Computed values

Formula  Space group  Theory  Result
NaSbI4  C2/m, no. 12  r²SCAN+rVV10  density 4.67 g/cm³; energy above competing phases 24 meV/atom; cohesive energy 2.33 eV/atom
Li2BaTe2  P-3m1, no. 164  r²SCAN+rVV10  density 4.35 g/cm³; energy above competing phases 18 meV/atom; cohesive energy 3.63 eV/atom
CeCu2In  Fm-3m  DFT (r2SCAN)  density 8.28 g/cm³; energy above competing phases 32 meV/atom; cohesive energy 3.83 eV/atom; states at Fermi level 0.82 per eV per atom
MnPd6Tl  I4mm, no. 107  DFT (r2SCAN)  density 11.85 g/cm³; energy above competing phases 13 meV/atom; cohesive energy 4.03 eV/atom; states at Fermi level 0.67 per eV per atom